Computed values

A C atom (in C6H18N3Zr; bonded to 3 H and N; one of 6 alike) of reacted Zr(NMe2)4 (split into C6H18FN3Zr (with F from the slab, with no bond to the surface) and C2H6N (on Si)) on β-Si3N4(0001) with 6.0 F and 6.0 NH per nm² (coverage 0.67 per nm²) was studied in r²SCAN ΔSCF on r²SCAN+rVV10 geometries (remark: not checked against measurements; other products may be lower), where its C 1s core-level shift (CLS) vs. gas-phase Zr(NMe2)4 C bonded to 3 H and N, mean of 8 alike atoms equals 0.07 eV, its initial-state part of the C 1s shift (relative to C bonded to 3 H and N in gaseous Zr(NMe2)4, a mean over 8 such atoms) equals 0.83 eV and its final-state (screening) part of the C 1s shift relative to C bonded to 3 H and N in gaseous Zr(NMe2)4, a mean over 8 such atoms equals -0.76 eV.

Within CCSD(T)//ωB97X-D3(BJ), the gas-phase abstraction reaction of Zn(C2H5)2 with NH2 to give Zn(CH3CH)(C2H5) and NH3 is found to have a heat of reaction ΔH at 298 K of -47.6 kJ mol⁻¹.

Within HSE06-D3(BJ)//r²SCAN+rVV10 with a ωB97M-V cluster correction, the reaction Si-H* + Zr(NEtMe)4 → Si-Zr(NEtMe)3* + HNEtMe (ligand exchange on a hydrogen-ended surface) on Si(100)-(2×1) with a monolayer of hydrogen (one H on every dimerized Si) (computational cell spanning 1.18 nm^2) (remark: not checked against measurements) is found to have a ΔE_ads of the pre-reaction complex (negative when bound) of -0.94 eV, a reaction energy after byproduct desorption, relative to the separated reactants of -0.37 eV, a pre-desorption reaction energy E_rxn (vs. separated reactants) of -0.77 eV and a ΔE for desorption of the volatile product of 0.41 eV.

One triplet O2 molecule in amorphous phase of TiO2 (at one cell's bottleneck, in a ring of 4 Ti and 4 O atoms, centred 1.95 Å from the nearest atom of the undisturbed glass, closest contact O to Ti 2.26 Å) was studied in r²SCAN+rVV10 (remark: a learned potential made the glass; bonds of the glass change; the search can miss sites where the gas takes an electron or reacts; the gas is partly an ion, which semilocal DFT favours; a lower path may be missing), where its jump distance equals 4.6 angstrom, its maximum net displacement of a glass atom in the jump over the barrier equals 0.6 angstrom, its ΔE‡ for that one hop from the shallower to the deeper site (coarser settings) equals 0.78 eV and its migration energy Em for that individual jump from its deeper side, computed with coarser settings equals 2.27 eV.